r²SCAN-D4//rev-vdW-DF2 gives the sublimation Cu4(C6H14PSe2)4(s) → Cu4(C6H14PSe2)4(g) (C6H14PSe2 has SMILES CC(C)P(=[Se])([Se-])C(C)C) (crystal of discrete molecules packed in P21/c, 4 f.u. in the primitive cell) (remark: the same calculation in rev-vdW-DF2 missed its lab check on differences between like compounds) an electronic sublimation energy (no vibrational corrections) of 203.5 kJ/mol, a heat of sublimation at 298 K (approximated as static energy − 2RT) of 198.5 kJ/mol and a D4 dispersion contribution to the static sublimation energy of 152.1 kJ/mol. r²SCAN-D4//rev-vdW-DF2 predicts that the sublimation Zn4(C7H14NO2)4(Me)4(s) → Zn4(C7H14NO2)4(Me)4(g) (C7H14NO2 has SMILES CC(C)N(C(=O)[O-])C(C)C) (crystallizing as discrete molecules in P41, with Z = 4 for the primitive cell) (remark: the same calculation in rev-vdW-DF2 missed its lab check on differences between like compounds) has an electronic sublimation energy (no vibrational corrections) of 154.1 kJ/mol, a heat of sublimation at 298 K (approximated as static energy − 2RT) of 149.2 kJ/mol and a D4 dispersion contribution to the static sublimation energy of 116.8 kJ/mol. r²SCAN-D4//rev-vdW-DF2 predicts that the sublimation Al3(C6H18PSi2)3H6(s) → Al3(C6H18PSi2)3H6(g) (C6H18PSi2 has SMILES C[Si](C)(C)[P-][Si](C)(C)C) (molecular crystal, space group P63) (remark: the same calculation in rev-vdW-DF2 missed its lab check on differences between like compounds) has an electronic sublimation energy (no vibrational corrections) of 143.6 kJ/mol, a molar enthalpy of sublimation at T = 298 K of 139.6 kJ/mol and a D4 dispersion contribution to the static sublimation energy of 105.5 kJ/mol. r²SCAN+rVV10//rev-vdW-DF2 predicts that solid Al2Ni(acac)4(OiPr)4 (molecular crystal, space group Ccce, 2 formula units per primitive cell) (remark: the same calculation in rev-vdW-DF2 missed its lab check on differences between like compounds) has an electronic sublimation energy (no vibrational corrections) of 192.8 kJ/mol and a molar enthalpy of sublimation at T = 298 K of 190.6 kJ/mol. r²SCAN-D4//rev-vdW-DF2 gives the sublimation Cu3(C9H15N2)3(s) → Cu3(C9H15N2)3(g) (C9H15N2 has SMILES CC(C)c1cc(C(C)C)[n-]n1) (crystal of discrete molecules packed in P21/c, 4 f.u. in the primitive cell) (remark: the same calculation in rev-vdW-DF2 missed its lab check on differences between like compounds) an electronic sublimation energy (no vibrational corrections) of 200.8 kJ/mol, a heat of sublimation at 298 K (approximated as static energy − 2RT) of 195.8 kJ/mol and a D4 dispersion contribution to the static sublimation energy of 131.9 kJ/mol. r²SCAN-D4//rev-vdW-DF2 gives solid Cr(C12H20N)2 (C12H20N has SMILES CC(C)(C)c1ccc(C(C)(C)C)[n-]1) (crystal of discrete molecules packed in P4̄21c, 4 f.u. in the primitive cell) (remark: the same calculation in rev-vdW-DF2 missed its lab check on differences between like compounds) an electronic sublimation energy (no vibrational corrections) of 113.8 kJ/mol, a heat of sublimation at 298 K (approximated as static energy − 2RT) of 108.8 kJ/mol and a D4 dispersion contribution to the static sublimation energy of 83.9 kJ/mol. r²SCAN-D4//rev-vdW-DF2 predicts that solid Fe2(C4H8Se2)(CO)6 (C4H8Se2 has SMILES CC(C[Se-])C[Se-]) (molecular crystal, space group Pnma, 4 formula units per primitive cell) (remark: the same calculation in rev-vdW-DF2 missed its lab check on differences between like compounds) has an electronic sublimation energy (no vibrational corrections) of 101.7 kJ/mol, a molar enthalpy of sublimation at T = 298 K of 97.1 kJ/mol and a D4 dispersion contribution to the static sublimation energy of 65.7 kJ/mol. rev-vdW-DF2 predicts that solid Sc(C13H28N3)(C5H5)2 (C13H28N3 has SMILES CC(C)N=C([N-]C(C)C)N(C(C)C)C(C)C) (hypothetical molecular crystal, P21/c, primitive cell containing 4 f.u., structure prototype: the Y analog) (remark: this method missed its lab check on differences between like compounds; this functional's sublimation energies depend on the pseudopotentials) has an electronic sublimation energy (no vibrational corrections) of 143.1 kJ/mol, a heat of sublimation at 298 K (approximated as static energy − 2RT) of 138.2 kJ/mol, an energy required to separate the crystal into isolated molecules frozen at their crystal geometry of 147.8 kJ/mol and an energy change on relaxing an isolated molecule from its crystal geometry of -4.6 kJ/mol. rev-vdW-DF2 gives solid Hf(C16H34N2O2)2 (C16H34N2O2 has SMILES CN(CCN(C)CC([O-])C(C)(C)C)CC([O-])C(C)(C)C) (disordered molecular solid treated as ordered, P1̄ symmetry, primitive cell of 2 formula units, packing assumed from the corresponding zirconium compound) (remark: this method missed its lab check on differences between like compounds; this functional's sublimation energies depend on the pseudopotentials) an electronic sublimation energy (no vibrational corrections) of 161.9 kJ/mol, a heat of sublimation at 298 K (approximated as static energy − 2RT) of 157.0 kJ/mol, an energy required to separate the crystal into isolated molecules frozen at their crystal geometry of 166.5 kJ/mol and an energy change on relaxing an isolated molecule from its crystal geometry of -4.5 kJ/mol. rev-vdW-DF2 predicts that the sublimation Zn2(C6H19N4Si)2(hmds)2(s) → Zn2(C6H19N4Si)2(hmds)2(g) (C6H19N4Si has SMILES CN(C)[Si]([NH-])(N(C)C)N(C)C) (crystal of discrete molecules packed in P21/c, 2 f.u. in the primitive cell) (remark: this method missed its lab check on differences between like compounds; this functional's sublimation energies depend on the pseudopotentials) has an electronic sublimation energy (no vibrational corrections) of 193.3 kJ/mol, a heat of sublimation at 298 K (approximated as static energy − 2RT) of 188.4 kJ/mol, an energy required to separate the crystal into isolated molecules frozen at their crystal geometry of 203.7 kJ/mol and an energy change on relaxing an isolated molecule from its crystal geometry of -10.3 kJ/mol. PBE0-D4//rev-vdW-DF2 gives solid Ta(C5Me5)2H3 (molecular crystal, space group P21/c, 8 formula units per primitive cell) (remark: the same calculation in rev-vdW-DF2 missed its lab check on differences between like compounds) an electronic sublimation energy (no vibrational corrections) of 98.8 kJ/mol, a heat of sublimation at 298 K (approximated as static energy − 2RT) of 93.9 kJ/mol and a D4 dispersion contribution to the static sublimation energy of 116.1 kJ/mol. PBE0-D4//rev-vdW-DF2 gives solid Mo(C13H28N3)(NtBu)2Cl (C13H28N3 has SMILES CC(C)N=C([N-]C(C)C)N(C(C)C)C(C)C) (hypothetical molecular crystal, P1̄, primitive cell containing 2 f.u., structure prototype: the W analog) (remark: the same calculation in rev-vdW-DF2 missed its lab check on differences between like compounds) an electronic sublimation energy (no vibrational corrections) of 114.8 kJ/mol, a heat of sublimation at 298 K (approximated as static energy − 2RT) of 109.9 kJ/mol and a D4 dispersion contribution to the static sublimation energy of 129.4 kJ/mol. PBE0-D4//rev-vdW-DF2 predicts that solid Rh(C12H21Si)(C5H11Si)2 (C12H21Si has SMILES Cc1c(C)c([Si](C)(C)C)[c-](C)c1C, C5H11Si has SMILES [CH-]=C[Si](C)(C)C) (crystallizing as discrete molecules in P212121, with Z = 4 for the primitive cell) (remark: the same calculation in rev-vdW-DF2 missed its lab check on differences between like compounds) has an electronic sublimation energy (no vibrational corrections) of 116.3 kJ/mol, a heat of sublimation at 298 K (approximated as static energy − 2RT) of 111.4 kJ/mol and a D4 dispersion contribution to the static sublimation energy of 150.8 kJ/mol. rev-vdW-DF2 predicts that the sublimation 1/2 In2(C4H7O3)2(Me)4(s) → InC6H13O3(g) (C4H7O3 has SMILES COC(=O)C(C)[O-]) (molecular crystal, space group P1, 1 formula unit per primitive cell) (remark: this method missed its lab check on differences between like compounds; this functional's sublimation energies depend on the pseudopotentials) has an electronic sublimation energy (no vibrational corrections) of 130.9 kJ/mol and a molar enthalpy of sublimation at T = 298 K of 125.1 kJ/mol. r²SCAN-D4//rev-vdW-DF2 predicts that solid Er(bipy)(C8H4F3O3)3 (C8H4F3O3 has SMILES O=C(C=C([O-])C(F)(F)F)c1ccco1) (molecular crystal, space group P21/c, 4 formula units per primitive cell, an ordered model of a disordered crystal) (remark: the same calculation in rev-vdW-DF2 missed its lab check on differences between like compounds) has an electronic sublimation energy (no vibrational corrections) of 234.1 kJ/mol, a heat of sublimation at 298 K (approximated as static energy − 2RT) of 229.1 kJ/mol and a D4 dispersion contribution to the static sublimation energy of 132.9 kJ/mol. rev-vdW-DF2 gives the sublimation 1/3 Au3(C5HF6N2)3(s) → AuC5F6HN2(g) (C5HF6N2 has SMILES FC(F)(F)c1cc(C(F)(F)F)[n-]n1) (molecular crystal, space group P-1, 2 formula units per primitive cell) (remark: this method missed its lab check on differences between like compounds; this functional's sublimation energies depend on the pseudopotentials) an electronic sublimation energy (no vibrational corrections) of 313.9 kJ/mol and a heat of sublimation at 298 K (approximated as static energy − 2RT) of 308.9 kJ/mol.